Computed values

We ran HISS on monoclinic GaTa₄Hf₄Si₃ [#3] (remark: doubtful: it includes the strain energy of another functional's geometry) and found that its enthalpy of mixing ΔH_mix from the Ima2 end members HfTaGa and HfTaSi is -3.814 meV per atom.